Task: estimate the PET-OMAD-S (machine-learned potential) result for a substitutional Y impurity at the La site (Y_{La}) (site 1 of 2) in Ca-La-Sn compound Ca3La3Sn4 (No. 38) (1 in 9).
Answer: substitution energy E_sub 0.07 eV